Simulation summary

the reaction SiCH3* → CH3* + Si* on Si-terminated C49-TiSi2(021) (axes a < c < b) by harmonic transition-state theory on r²SCAN+rVV10//rev-vdW-DF2 (remark: the same calculation in rev-vdW-DF2 missed its lab check on barriers) => 200 °C forward rate constant, log10(k/s⁻¹) -4.7, 300 °C forward rate constant, log10(k/s⁻¹) -1.6, 400 °C forward rate constant, log10(k/s⁻¹) 0.6, log10 kb (s⁻¹ per site, unit coverages) at 300 °C -1.8
reaction Ru(C2H5)Cp(CO)2* → Ru(CH3CH)Cp(CO)2* + H* on Ru(0001) precovered with 3.8 NH per nm², surface cell area 1.59 nm² by harmonic transition-state theory on RPBE//rev-vdW-DF2 (remark: may be too fast, as any rise to the separated fragments isn't counted; the reactant is unbound in this method, so this means little) => 200 °C forward rate constant, log10(k/s⁻¹) 7.7, 300 °C forward rate constant, log10(k/s⁻¹) 8.7, 400 °C forward rate constant, log10(k/s⁻¹) 9.5
bond-breaking step RhCl2* → RhCl* + Cl* on oxygen-precovered rhodium (111), 9.9 O nm⁻², surface cell area 1.01 nm² by harmonic transition-state theory on RPBE//rev-vdW-DF2 (remark: the layer rearranges into a higher form than its reference, and a lower one may exist; the barrier may be too high, as the path starts above the reactants' lowest state; the search may have missed a lower arrangement of the layer; no saddle, and the path may rise further) => 200 °C forward rate constant, log10(k/s⁻¹) 9.4, 300 °C forward rate constant, log10(k/s⁻¹) 10.2, 400 °C forward rate constant, log10(k/s⁻¹) 10.7, log10 kb (s⁻¹ per site, unit coverages) at 300 °C 13.1
reaction Ta(N(CH3)2)2N* + H* → Ta(N(CH3)2)N* + HN(CH3)2* on N-terminated ε-TaN(10-11) by harmonic transition-state theory on optB88-vdW//rev-vdW-DF2 (remark: the same calculation in rev-vdW-DF2 missed its lab check on barriers; the saddle is only one stage's, and another may be higher; DFT didn't follow the whole path) => 200 °C forward rate constant per site at unit coverages, log10(k/s⁻¹) -11.8, 300 °C forward rate constant per site at unit coverages, log10(k/s⁻¹) -7.3, 400 °C forward rate constant per site at unit coverages, log10(k/s⁻¹) -4.2, log10 kb (s⁻¹ per site, unit coverages) at 300 °C 4.5
surface reaction HI(ads) → H(ads) + I(ads) on tetragonal MoSi2(112) (Si-terminated, O precoverage 14.5 nm⁻²), surface cell area 1.24 nm² by harmonic transition-state theory on optB88-vdW//rev-vdW-DF2 (remark: the same calculation in rev-vdW-DF2 missed its lab check on clean surfaces' barriers; the surface itself rearranges; the layer has a lower arrangement that the search missed; may include a further rebuilding of the surface) => 200 °C forward rate constant, log10(k/s⁻¹) 11.3, 300 °C forward rate constant, log10(k/s⁻¹) 11.5, 400 °C forward rate constant, log10(k/s⁻¹) 11.7
the reaction chain-C6* → CCCC* + C2* on Ir(211), chain-C6: a chain of bare carbon atoms by harmonic transition-state theory on optB88-vdW//rev-vdW-DF2 (remark: the same calculation in rev-vdW-DF2 missed its lab check on barriers) => 200 °C forward rate constant, log10(k/s⁻¹) 3.3, 300 °C forward rate constant, log10(k/s⁻¹) 5.2, 400 °C forward rate constant, log10(k/s⁻¹) 6.5, log10 kb (s⁻¹ per site, unit coverages) at 300 °C -2.6
reaction Mo(N(CH3)2)2* → Mo(CH3NCH2)(N(CH3)2)* + H* on Mo(110) by harmonic transition-state theory on RPBE//rev-vdW-DF2 => 200 °C forward rate constant, log10(k/s⁻¹) 3.3, 300 °C forward rate constant, log10(k/s⁻¹) 4.9, 400 °C forward rate constant, log10(k/s⁻¹) 6.0, log10 kb (s⁻¹ per site, unit coverages) at 300 °C -0.8
Ni(CH2CHCH2)2_ads → Ni(CH2CHCH2)(CH2CHCH)_ads + H_ads on silicon-terminated NiSi2(111) by harmonic transition-state theory on optB88-vdW//rev-vdW-DF2 (remark: the same calculation in rev-vdW-DF2 missed its lab check on barriers) => 200 °C forward rate constant, log10(k/s⁻¹) 0.1, 300 °C forward rate constant, log10(k/s⁻¹) 2.3, 400 °C forward rate constant, log10(k/s⁻¹) 3.9, log10 kb (s⁻¹ per site, unit coverages) at 300 °C 3.3, log10 of the reaction probability per incident gas molecule at 300 °C 0.0
Cl-transfer step from adsorbed SiHCl to the W(110) surface, SiHCl* → SiH* + Cl* by harmonic transition-state theory on r²SCAN+rVV10//rev-vdW-DF2 (remark: the same calculation in rev-vdW-DF2 missed its lab check on barriers) => 200 °C forward rate constant, log10(k/s⁻¹) 5.6, 300 °C forward rate constant, log10(k/s⁻¹) 6.7, 400 °C forward rate constant, log10(k/s⁻¹) 7.5, log10 kb (s⁻¹ per site, unit coverages) at 300 °C -0.7
CHCHC_ads → CHCC_ads + H_ads on aluminum-terminated Al3Ta(110) by harmonic transition-state theory on RPBE//rev-vdW-DF2 => 200 °C forward rate constant, log10(k/s⁻¹) -4.3, 300 °C forward rate constant, log10(k/s⁻¹) -1.2, 400 °C forward rate constant, log10(k/s⁻¹) 0.9, log10 kb (s⁻¹ per site, unit coverages) at 300 °C 0.7
decomposition of chemisorbed or physisorbed SiCl3I to surface-bound SiCl3 and I on Co/Si-terminated CoSi(100) by harmonic transition-state theory on r²SCAN+rVV10//rev-vdW-DF2 (remark: the same calculation in rev-vdW-DF2 missed its lab check on barriers; the slab's lower magnetic state isn't used) => 200 °C forward rate constant, log10(k/s⁻¹) 10.7, 300 °C forward rate constant, log10(k/s⁻¹) 11.0, 400 °C forward rate constant, log10(k/s⁻¹) 11.3, log10 kb (s⁻¹ per site, unit coverages) at 300 °C -1.4, log10 of the reaction probability per incident gas molecule at 300 °C 0.0
surface reaction Al(CH3)ClF_ads → AlClF_ads + CH3_ads on RuAl(100), Al termination by harmonic transition-state theory on rev-vdW-DF2 (remark: this method missed its lab check on barriers; no saddle, as the path falls straight to the products) => 200 °C forward rate constant, log10(k/s⁻¹) 1.4, 300 °C forward rate constant, log10(k/s⁻¹) 3.4, 400 °C forward rate constant, log10(k/s⁻¹) 4.8, log10 kb (s⁻¹ per site, unit coverages) at 300 °C 8.5, log10 of the reaction probability per incident gas molecule at 300 °C 0.0
reaction H2* → 2 H* on Al-terminated θ-CuAl2(001) precovered with 8.2 CH3 per nm², surface cell area 1.46 nm² by harmonic transition-state theory on r²SCAN+rVV10//rev-vdW-DF2 (remark: the same calculation in rev-vdW-DF2 missed its lab check on clean surfaces' barriers; the surface itself rearranges) => 200 °C forward rate constant, log10(k/s⁻¹) 0.9, 300 °C forward rate constant, log10(k/s⁻¹) 2.4, 400 °C forward rate constant, log10(k/s⁻¹) 3.5, log10 kb (s⁻¹ per site, unit coverages) at 300 °C 3.2, log₁₀ of the reaction probability per gas-surface collision at 300 °C, without blocking by the layer -9.3
Ti(NH3)I4* dissociation into TiI4* and NH3* on the N/Ti-terminated TiN(100) surface by harmonic transition-state theory on RPBE//rev-vdW-DF2 (remark: no saddle, and the path may rise further) => 200 °C forward rate constant, log10(k/s⁻¹) 2.7, 300 °C forward rate constant, log10(k/s⁻¹) 4.8, 400 °C forward rate constant, log10(k/s⁻¹) 6.3
reaction Al(dmap)* → Al* + dmap* on Cu(111), dmap: 1-dimethylamino-2-propoxide by harmonic transition-state theory on optB88-vdW//rev-vdW-DF2 (remark: the same calculation in rev-vdW-DF2 missed its lab check on barriers; the saddle has no imaginary mode on a rigid slab; DFT didn't follow the whole path) => 200 °C forward rate constant, log10(k/s⁻¹) -9.0, 300 °C forward rate constant, log10(k/s⁻¹) -5.3, 400 °C forward rate constant, log10(k/s⁻¹) -2.7, log10 kb (s⁻¹ per site, unit coverages) at 300 °C 10.3
PtSi(011) surface reaction SiI3OC(CH3)(CHC(CH3)(O)) → SiI2OC(CH3)(CHC(CH3)(O)) + I (all species adsorbed, Si termination, axes b < a < c) by harmonic transition-state theory on optB88-vdW//rev-vdW-DF2 (remark: the same calculation in rev-vdW-DF2 missed its lab check on barriers; a lower, chelated state may have been missed; the barrier may be too low, as DFT didn't follow the whole path) => 200 °C forward rate constant, log10(k/s⁻¹) 11.8, 300 °C forward rate constant, log10(k/s⁻¹) 12.0, 400 °C forward rate constant, log10(k/s⁻¹) 12.2